First-principles data

CuAuLa2 (space group Fm-3m) by r2SCAN → crystal density 8.683 g/cc, mean distance to the closest neighbouring atom 3.221 angstrom, lattice parameter a 7.440 angstrom, average of the 8 shortest interatomic distances from the Au site 3.221 angstrom